corundum (Al2O3), complex formed by an O self-interstitial and an Y atom occupying an Al lattice site, charge -1, spin 1/2, about C1 symmetry, nucleus: O with 4 Al at 1.85 to 1.98 Å, 2.23 Å from the atom with the most spin
functional: r2SCAN on HSE06 geometries
remark: this charge is never the stable one; in a test radical the isotropic part was over 25% off the all-electron value
isotropic ¹⁷O hyperfine coupling a: -24.8 MHz
axial ¹⁷O hyperfine coupling b (A∥ = a + 2b): -6.78 MHz

monoclinic HfO2, Ir interstitial defect, charge 0, spin 1/2, about C1 symmetry, nucleus: O with 3 Hf at 2.05 to 2.18 Å and 1 Ir at 2.47 Å, 2.47 Å from the atom with the most spin
functional: PBEsol on HSE06 geometries
remark: this charge is never the stable one
isotropic ¹⁷O hyperfine coupling a: -57.1 MHz
axial ¹⁷O hyperfine coupling b (A∥ = a + 2b): -21.9 MHz
net spin on the atom (in its Voronoi cell): 0.151 electrons

monoclinic ZrO2, complex formed by a Ta atom occupying a Zr lattice site and a Ca atom occupying a Zr lattice site, charge 0, spin 1/2, about C1 symmetry, nucleus: O with 3 Zr at 2.04 to 2.18 Å, 2.8 Å from the atom with the most spin
functional: PBEsol on HSE06 geometries
remark: this charge is never the stable one
isotropic ¹⁷O hyperfine coupling a: -4.41 MHz
axial ¹⁷O hyperfine coupling b (A∥ = a + 2b): -11.1 MHz
quadrupole coupling eQVzz/h of ¹⁷O: -1.26 MHz
net spin on the atom (in its Voronoi cell): 0.070 electrons

ordered Hf0.5Zr0.5O2 (No. 7), Sb atom occupying a Hf lattice site, polar orthorhombic phase, Hf and Zr in alternate (001) planes, charge 0, spin 1/2, about C1 symmetry, nucleus: O with 2 Zr at 2.11 to 2.23 Å, 1 Hf at 2.19 Å and 1 Sb at 2.33 Å, 2.33 Å from the atom with the most spin
functional: PBEsol on HSE06 geometries
remark: this charge is never the stable one
isotropic ¹⁷O hyperfine coupling a: -38.6 MHz
axial ¹⁷O hyperfine coupling b (A∥ = a + 2b): -13.1 MHz
quadrupole coupling eQVzz/h of ¹⁷O: -2.24 MHz
net spin on the atom (in its Voronoi cell): 0.094 electrons

alpha-quartz SiO2, complex formed by a Li interstitial defect and a Hf atom occupying a Si lattice site, charge 0, spin 1/2, about C2 symmetry, nucleus: O with 2 Si at 1.61 Å, 3.43 Å from the atom with the most spin, mean of 2 alike
functional: DD-PBE0 on HSE06 geometries
remark: this charge is never the stable one
isotropic ¹⁷O hyperfine coupling a: -19.3 MHz
axial ¹⁷O hyperfine coupling b (A∥ = a + 2b): -1.17 MHz
quadrupole coupling eQVzz/h of ¹⁷O: -5.65 MHz
net spin on the atom (in its Voronoi cell): 0.032 electrons